Task: estimate the r2SCAN+rVV10 result for a surface Ti atom (bonded to 5 O, and to F of the adsorbate; 1.6 Å below the adsorbate-free surface's top heavy atom; one of 2 alike) beside intact adsorbed ClF3 on (001)-oriented anatase TiO2 after surface hydroxylation (4.7 × 10¹⁴ terminal OH groups/cm²) (coverage 0.78 per nm²) (remark: the real surface's full reconstruction is left out; partly dissociated, with a bond stretched by over 18%).
Answer: shortest Ti–O bond 1.77 Å, maximum Ti–O bond length 2.16 Å and length of the Ti-F bond to the adsorbed species 1.92 Å

Task: estimate the r2SCAN+rVV10 result for a Ti atom (bonded to 4 O) of intact adsorbed Ti(OiPr)4 on bare Ru(0001) surface (coverage 0.63 per nm²).
Answer: shortest Ti–O bond 1.81 Å, maximum Ti–O bond length 1.88 Å and height relative to the topmost heavy atom of the surface before adsorption 2.5 Å